When monoclinic Mg3Pt6CoNi2 in C2/m is calculated with rev-vdW-DF2, the D(E) averaged from about 0.4 eV below to about 0.4 eV above EF is 0.889 states/eV per atom, the spin polarization near the Fermi level is -34.25 % and the largest on-site spin moment is 1.842 μB.
We ran r2SCAN+rVV10 on orthorhombic cobalt digermanide in Cmce (+1.8% shear strain between [001] and [100]) and found that its D(E) averaged from about 0.4 eV below to about 0.4 eV above EF is 0.383 states/eV per atom, its energy relative to the unstrained structure is 1.061 meV atom⁻¹ and its τ_shear is 1.357 GPa.
When monoclinic InTaSe4 in P2/c (+1% uniaxial strain along [100]) is calculated with GGA-PBEsol, the D(E) averaged from about 0.4 eV below to about 0.4 eV above EF is 0.228 states/eV per atom, the energy relative to the unstrained structure is 0.307 meV atom⁻¹ and the uniaxial stress σ (positive in tension) is 0.455 GPa.
We ran HSE on orthorhombic W3S8O in Cmmm and found that its D(E) averaged from about 0.4 eV below to about 0.4 eV above EF is 0.352 states/eV per atom.
When Sn5GeSi3C3 in Cm (+1% biaxial strain in the (010) plane) is calculated with HSE, the D(E) averaged from about 0.4 eV below to about 0.4 eV above EF is 0.058 states/eV per atom, the energy relative to the unstrained structure is 2.574 meV atom⁻¹ and the mean in-plane normal stress in the tension-positive convention is 2.004 GPa.
We ran r²SCAN on tetragonal LaLuScCd3 in I4/mmm and found that its D(E) averaged from about 0.4 eV below to about 0.4 eV above EF is 0.865 states/eV per atom.
When ZrNbWAl9 in Fmm2 is calculated with HSE, the D(E) averaged from about 0.4 eV below to about 0.4 eV above EF is 0.139 states/eV per atom.
We ran WC on tetragonal ZrTaC2 in P4mm and found that its D(E) averaged from about 0.4 eV below to about 0.4 eV above EF is 0.280 states/eV per atom.
When trigonal Zr6C in P-31m is calculated with HSE, the D(E) averaged from about 0.4 eV below to about 0.4 eV above EF is 0.615 states/eV per atom.
We ran r²SCAN on orthorhombic TiNi2 in Cmcm and found that its D(E) averaged from about 0.4 eV below to about 0.4 eV above EF is 0.794 states/eV per atom and its highest zone-center phonon frequency of the computed cell is 288.0 1/cm.
When monoclinic La6N4TeS in C2/m is calculated with HISS, the D(E) averaged from about 0.4 eV below to about 0.4 eV above EF is 0.193 states/eV per atom.
We ran DFT-LDA on tetragonal NiCuS2 in P-4m2 and found that its D(E) averaged from about 0.4 eV below to about 0.4 eV above EF is 0.954 states/eV per atom, its Hill shear modulus is 17.29 GPa, its VRH-averaged elastic modulus E is 45.01 GPa, its elastic constant C11 is 66.34 GPa, its elastic constant C12 is 20.77 GPa and its elastic constant C13 is 29.18 GPa.
When PbGe3Te8 in P422 is calculated with optB86b-vdW, the D(E) averaged from about 0.4 eV below to about 0.4 eV above EF is 0.267 states/eV per atom.
When monoclinic Sc3Hf2ZrNi6 in C2/m is calculated with SCAN+rVV10, the D(E) averaged from about 0.4 eV below to about 0.4 eV above EF is 0.765 states/eV per atom.
We ran rVV10 on trigonal antimony phosphide in P-3m1 and found that its D(E) averaged from about 0.4 eV below to about 0.4 eV above EF is 0.186 states/eV per atom and its highest zone-center phonon frequency of the computed cell is 330.2 1/cm.
We ran HSEsol on Mg2AgZn3 in R-3m and found that its D(E) averaged from about 0.4 eV below to about 0.4 eV above EF is 0.211 states/eV per atom.
We ran HSE on ZrTaB4 in P6/mmm (1 + 1 superlattice) and found that its D(E) averaged from about 0.4 eV below to about 0.4 eV above EF is 0.197 states/eV per atom.
When Sc2BiS in C2/m is calculated with HSE, the D(E) averaged from about 0.4 eV below to about 0.4 eV above EF is 0.393 states/eV per atom.
When PdIn in R-3m is calculated with AM05, the D(E) averaged from about 0.4 eV below to about 0.4 eV above EF is 0.345 states/eV per atom.
We ran DFT-LDA on trigonal Ta3NbTi2C6 in P3m1 and found that its D(E) averaged from about 0.4 eV below to about 0.4 eV above EF is 0.310 states/eV per atom.
When cubic BaInO3 in Pm-3m is calculated with HSE, the D(E) averaged from about 0.4 eV below to about 0.4 eV above EF is 0.524 states/eV per atom.
When monoclinic Sn2ZnO3 in C2/m is calculated with r²SCAN, the D(E) averaged from about 0.4 eV below to about 0.4 eV above EF is 0.152 states/eV per atom.
When tetragonal LaCoGe in P4/nmm is calculated with BEEF-vdW, the D(E) averaged from about 0.4 eV below to about 0.4 eV above EF is 0.884 states/eV per atom, the spin polarization near the Fermi level is 3.42 % and the largest on-site spin moment is 0.758 μB.
When FePtNi2 in F222 is calculated with r²SCAN, the D(E) averaged from about 0.4 eV below to about 0.4 eV above EF is 0.745 states/eV per atom, the spin polarization near the Fermi level is -61.59 % and the largest on-site spin moment is 3.278 μB.